Computed values

- alpha-Al2O3 (#167), N incorporated on the O sublattice, q = 0, point group C2: RPBE at r2SCAN's lattice average distance between the defect N atom and 2 neighboring Al atoms 1.882 Å